Calculated properties

| compound | symmetry | case | functional | remark | result | measured |
|---|---|---|---|---|---|---|
| RhAu3Cu4(100) surface | C2/m | 10.0 Å film | N12 | - | density of states within about 0.2 eV of the Fermi energy 0.358 states/eV per atom | - |
| SrCa5Se6 | P-62m | - | MACE-MPA-0 (machine-learned potential) | - | Hill-averaged shear modulus GH 28.61 GPa; polycrystalline Young's modulus (Hill) 71.01 GPa; ω_max(Γ) of the simulation cell 244.9 cm-1; energy relative to the composition-weighted average of CaSe and SrSe in their P63/mmc forms 5.133 meV/atom; Poisson's ratio from the Hill-averaged bulk and shear moduli 0.241; isotropic aggregate VP 4.690 km s⁻¹ | - |
| Y6RuGa2(10-10) surface | P-62m | 13.4 Å film | HSE06 | - | electron work function 2.98 eV | - |
| ordered Sn0.25Si0.75 | C2/m | Ga(Sn) defect, 12.5% Ga | LDA | - | density of states within about 0.4 eV of the Fermi energy 0.155 states/eV per atom | - |
| HfTi2C2N(110) surface | I4mm | 4.4 Å film | r²SCAN | - | electron work function 3.02 eV | - |
| VPd5(100) surface | Cmmm | 5.8 Å film | GGA-PBEsol | - | net spin moment 0.17 μB per atom | - |
| PdAl3 | Pnma | Ge(Al) defect (9-fold site), 1 in 24 | r2SCAN+SOC | - | density of states within about 0.4 eV of the Fermi energy 0.244 states/eV per atom | - |
| RhSnTe | P21/c | - | r²SCAN | - | a 6.727 angstrom; unit-cell parameter b 6.639 angstrom; c 6.816 angstrom; D_calc 8.549 g/cm³; nearest-neighbor distance averaged over all atoms 2.634 angstrom; conventional unit-cell parameter β 117.0 ° | - |
| Sr4Sb2O | I4mm | (100) surface, 4.9 Å film | GGA-PBEsol | - | γ_surf 0.60 J m-2 | - |
| K4Mg4As2BiSb | I4mm | - | LDA | - | CBM effective mass 0.12 mₑ | - |
| Fe3Al | I4/mmm | - | GGA-PBEsol | - | computed E_gap 0.00 eV | Fe3Al (Fm-3m): band gap 0 eV (metallic, no gap) |
| BaAuIn3 | I4mm | neutral Au interstitial, 25-atom cell, from the pure elements | r²SCAN | - | energy of formation 0.67 eV | - |
| HfZrN2O | I4mm | - | MACE-MPA-0 (machine-learned potential) | without LO-TO splitting | top zone-centre optical mode 656 cm-1 | - |
| RbSnCl2I(110) surface | P-1 | 4.6 Å film | r²SCAN | - | ionization potential 6.33 eV | - |
| MgCd3S3Se | P1 | Bi(Cd) defect (next to 3 S and 1 Se), 1 in 12 | r2SCAN+rVV10 | - | substitutional energy 2.39 eV | - |
| Mg2Sc3Hf | P4/mmm | Cu(Mg) defect, 1 in 8 | MACE-MPA-0 (machine-learned potential) | - | substitutional energy 0.03 eV | - |
| perovskite YTiO3 | Pnma | Mo(Ti) defect, 1 in 8 | r²SCAN | - | substitutional energy 3.88 eV | - |
| BaLaCuS2Se | Cmcm | S(i) (q = 0) defect, 36-atom cell, from the pure elements | r²SCAN | - | energy of formation 0.57 eV | - |
| CsAuTe(001) surface | Pmma | 14.5 Å film | HSE06 | - | computed E_gap 1.87 eV | - |
| BaAg2Al2 | P4/nmm | - | SOGGA | doubtful: it includes the strain energy of another functional's geometry | E_form -0.18 eV atom⁻¹ | - |
| Ba2MnO3 | C2/c | La substituting for Ba (site 2 of 2), 1 in 8 | r²SCAN | not the ground state | substitutional energy -0.26 eV | - |
| Y2Pd4Sn(10-11) surface | R-3m | 3.9 Å film | WC | - | computed E_gap 0.00 eV | - |
| YSc3In2N6 | C2 | V(Sc) (q = 0) defect (site 3 of 3), 36-atom cell, from the pure elements | r²SCAN | - | energy of formation 9.87 eV | - |
| cubic perovskite BaZrO3 | - | Cr(Zr) defect, 12.5% Cr | r²SCAN | - | net μ_spin per cell 2 Bohr magnetons; max. atomic spin moment ms 1.950 Bohr magnetons | - |
| IrCo | R-3m | (10-11) surface, 9.1 Å film | r²SCAN | doubtful: the cells may differ in a second way, such as a distortion that only some of them made, so their differences needn't come from the stated change | density of states within about 0.2 eV of the Fermi energy 0.914 states/eV per atom; spin polarisation of the electronic states near the Fermi level -16.80 %; max. atomic spin moment ms 2.181 Bohr magnetons | - |
| AgAlSiSe4 | I-4 | Zn substituting for Ag, 1 in 5 | r2SCAN+rVV10 | - | computed widest band gap in the vicinity of the Fermi level 2.162 eV; computed energy separation between the highest filled and lowest empty states 0.000 eV | - |
| BaRuP | P4/nmm | (100) surface, 6.0 Å film | GGA-PBEsol | - | electron work function 2.81 eV | - |
| Ga3Al2BAs6 | P1 | Pb(Al) defect (site 1 of 2), 1 in 4 | r²SCAN | - | a 3.956 angstrom; unit-cell parameter b 6.860 angstrom; c 10.47 angstrom; mean dopant-site bond length (CN = 4) 2.708 angstrom; atomic volume change ΔΩ/Ω0 3.618 % | - |
| YScO2 | R-3m | (11-20) surface, 10.6 Å film | HSE06 | - | computed E_gap 0.00 eV | - |
| Nb4V2Mo3(10-10) surface | P-3m1 | 7.8 Å film | GGA-PBEsol | - | γ_surf 2.96 J m-2 | - |
| Sr2AsCl(11-20) surface | R-3m | 6.7 Å film | PET-OMat-S (machine-learned potential) | - | γ_surf 0.64 J m-2 | - |
| Y2PtSi | Amm2 | - | PET-OMAD-S (machine-learned potential) | - | Hill-averaged shear modulus GH 41.54 GPa; polycrystalline Young's modulus (Hill) 108.5 GPa; Poisson's ratio from the Hill-averaged bulk and shear moduli 0.306; isotropic aggregate VP 4.404 km s⁻¹; isotropic aggregate VS 2.328 km s⁻¹; Debye temperature from elastic constants 277.7 K | - |